First-principles data

compound, symmetry, system, functional, remark, surface energy [J/m²], lab value
NbW2, Fmmm, "(100) surface, 6.4 Å film", DFT-PBEsol, doubtful: it includes the strain energy of another functional's geometry, 4.02, -
orthorhombic tridymite (SiO₂), "C222₁, No. 20", "(110) face, slab thickness = 4.3 Å", PET-OMat-S (machine-learned potential), -, 0.54, SiO2 (phase not stated): mean surface energy = 0.307 J/m² (silica)
Au2PbP2, Cmcm, "(110) surface, 6.4 Å film", PET-OMat-S (machine-learned potential), -, 0.29, -
(112̄0)-oriented GeSiCSn surface, "P3m1, No. 156", slab thickness = 7.5 Å, PET-OMAD-S (machine-learned potential), -, 1.00, -
(010)-oriented γ-Y₂Si₂O₇ surface, "P2₁/c, No. 14", slab thickness = 10.8 Å, DFT-r2SCAN, -, 1.18, -
(001)-oriented Ga₂Al₂GeO₈ surface, "C2/m, No. 12", slab thickness = 7.6 Å, DFT-PBEsol, -, 1.37, -
(0001)-oriented β-Sn₃N₄ surface, -, slab thickness = 6.9 Å, PET-OMat-S (machine-learned potential), -, 1.28, -
CsLiS, P63/mmc, "(11-20) surface, 8.5 Å film", PET-OMAD-S (machine-learned potential), -, 0.32, -
(001)-oriented FeB-type MnB surface, -, slab thickness = 8.2 Å, DFT-PBE, -, 3.25, -
GaAlAsP, Cm, "(010) surface, 5.9 Å film", SevenNet-0 (machine-learned potential), -, 0.69, -
NaCuO2, C2/m, "(100) surface, 8.6 Å film", PBE+U, doubtful: it includes the strain energy of another functional's geometry, 0.33, -
(100)-oriented Pb₆S₃SeTe₂ surface, "C2/m, No. 12", slab thickness = 13.2 Å, DFT-PBE, -, 0.25, -
(101̄0)-oriented Hf₂CN surface, "P3̄m1, No. 164", slab thickness = 5.4 Å, DFT-r2SCAN, doubtful: it includes the strain energy of another functional's geometry, 2.66, -
(100)-oriented ordered InP₀.₄As₀.₄Sb₀.₂ surface, "I4̄m2, No. 119", slab thickness = 6.4 Å, PET-MAD-S 1.6 (machine-learned potential), -, 0.62, -
(111)-oriented Fe₃Ge surface, "Pm3̄m, No. 221", slab thickness = 4.2 Å, DFT (LDA), doubtful: it includes the strain energy of another functional's geometry, 2.08, -
(112̄0)-oriented In₂NP surface, "P3m1, No. 156", slab thickness = 7.8 Å, DFT-r2SCAN, -, 0.49, -
(111)-oriented Ti surface, "Fm3̄m, No. 225", slab thickness = 19.0 Å, DFT-PBE, -, 1.84, Ti (P63/mmc): mean surface energy = 1.7 J/m²
(112̄0)-oriented ordered Mg₀.₇₅Zn₀.₂₅S surface, "P6̄m2, No. 187", slab thickness = 10.6 Å, DFT-PBEsol, -, 0.52, -
(112̄0)-oriented CsRb₃IrCuC₄ surface, "P3m1, No. 156", slab thickness = 10.9 Å, DFT-PBEsol, -, 0.30, -
(0001)-oriented β-Si₃N₄ surface, "P6₃/m, No. 176", slab thickness = 4.4 Å, DFT-PBEsol, -, 3.01, Si3N4 (phase not stated): mean surface energy = 1.8 J/m² (clean powder)
(110)-oriented Ni₂HgSi surface, "P4/mmm, No. 123", slab thickness = 12.1 Å, SevenNet-l3i5 (machine-learned potential), -, 0.53, -
(101̄0)-oriented TiCoSi surface, "P6̄2m, No. 189", slab thickness = 15.5 Å, DFT-PBEsol, -, 3.10, -
ThCu2, P6/mmm, "(11-20) surface, 10.8 Å film", optB86b-vdW, doubtful: it includes the strain energy of another functional's geometry, 1.71, -
(001)-oriented rock-salt HfN surface, -, slab thickness = 6.7 Å, DFT-PBE, doubtful: it includes the strain energy of another functional's geometry, 1.34, -
(100)-oriented KGaF₄ surface, "I4̄m2, No. 119", slab thickness = 11.2 Å, DFT-PBEsol, "doubtful: the pseudopotential, basis or grid may have caused an error", -0.05, -
(101)-oriented L10 FePt surface, "P4/mmm, No. 123", slab thickness = 8.7 Å, DFT-PBEsol, -, 2.12, -
(111)-oriented Cs₂SnI₆ surface, "Fm3̄m, No. 225", slab thickness = 20.9 Å, DFT-PBE, -, 0.04, -
(111)-oriented B32 LiZn surface, -, slab thickness = 14.2 Å, PET-MAD-S 1.6 (machine-learned potential), -, 0.66, -
(100)-oriented ThRu₂Ge₂ surface, "I4/mmm, No. 139", slab thickness = 4.2 Å, PET-OMat-S (machine-learned potential), -, 1.57, -
(110)-oriented CuAu-type NaBi surface, -, slab thickness = 9.6 Å, DFT-r2SCAN, doubtful, 0.27, -
(100)-oriented D023 HfAl₃ surface, -, slab thickness = 7.9 Å, DFT (LDA), -, 1.95, -
Al6As2PSb3, Cm, "(010) surface, 12.5 Å film", CHGNet 0.3.0 (machine-learned potential), -, 0.34, -